Computed values

Formula	System	Method	Remark	Segregation energy of Ga from the film's middle, negative if favorable [eV per Ga]
free-standing ZrO2 slab (parent phase: tetragonal P42/nmc, orientation: (101), cation layers: 6)	3.6 × 3.6 × 5.2 Å cell setting, bare surfaces, 2 Zr replaced by Ga in the topmost cation layer and 1 O removed from the slab per 45 Å² cell	r2SCAN+rVV10	this method missed its lab check; the doped film is only metastable with the dopants in the middle	-0.625